DFT results

Within r2SCAN+U shifted to the HSE06 gap, Cr1 O7 P2 Zn1 in P1̄ is found to have a n∞ of 1.69, an ion-clamped dielectric constant of 2.86, a refractive index at a wavelength of 589 nm of 1.70, a long-wavelength Δn of 0.044, a Δn(589 nm) of 0.045 and an Abbe number of 71.

Within r2SCAN shifted to the HSE06 gap, Hf1 Na4 O4 in P1̄ is found to have a n∞ of 1.65, an ion-clamped dielectric constant of 2.71, a refractive index at a wavelength of 589 nm of 1.67, a long-wavelength Δn of 0.019, a Δn(589 nm) of 0.020 and an Abbe number of 37.

Within r2SCAN shifted to the HSE06 gap, Au1 H1 O2 in P1̄ is found to have a n∞ of 2.24, an ion-clamped dielectric constant of 5.04, a refractive index at a wavelength of 589 nm of 2.36, a long-wavelength Δn of 0.326, a Δn(589 nm) of 0.383 and a photon energy at which the direct absorption coefficient reaches 1 μm⁻¹ of 2.78 eV.

C₁₅H₁₁ClN₄ in P1̄ was studied in r2SCAN+rVV10 shifted to the HSE06 gap, where its n∞ equals 2.03, its ion-clamped dielectric constant equals 4.11, its refractive index at a wavelength of 589 nm equals 2.24, its long-wavelength Δn equals 0.897, its Δn(589 nm) equals 1.285 and its photon energy at which the direct absorption coefficient reaches 1 μm⁻¹ equals 2.84 eV.

Within r2SCAN+rVV10 shifted to the HSE06 gap, C₁₅H₁₃NO₅S in P1̄ is found to have a n∞ of 1.88, an ion-clamped dielectric constant of 3.52, a refractive index at a wavelength of 589 nm of 2.00, a long-wavelength Δn of 0.395, a Δn(589 nm) of 0.547 and a photon energy at which the direct absorption coefficient reaches 1 μm⁻¹ of 2.49 eV.

Ti(SO4)2 in C2/m was studied in r2SCAN+rVV10 shifted to the HSE06 gap, where its n∞ equals 1.82, its ion-clamped dielectric constant equals 3.32, its refractive index at a wavelength of 589 nm equals 1.87, its long-wavelength Δn equals 0.313, its Δn(589 nm) equals 0.353 and its Abbe number equals 22.

C₅H₇N₃O₃ in P2₁/c was studied in r2SCAN+rVV10 shifted to the HSE06 gap, where its n∞ equals 1.75, its ion-clamped dielectric constant equals 3.07, its refractive index at a wavelength of 589 nm equals 1.80, its long-wavelength Δn equals 0.480, its Δn(589 nm) equals 0.546 and its Abbe number equals 22.

K2 Pa1 Se4 Tl1 in P2/m was studied in r2SCAN+rVV10 shifted to the HSE06 gap, where its n∞ equals 2.42, its ion-clamped dielectric constant equals 5.83, its refractive index at a wavelength of 589 nm equals 2.69, its long-wavelength Δn equals 0.357, its Δn(589 nm) equals 0.570 and its photon energy at which the direct absorption coefficient reaches 1 μm⁻¹ equals 2.30 eV.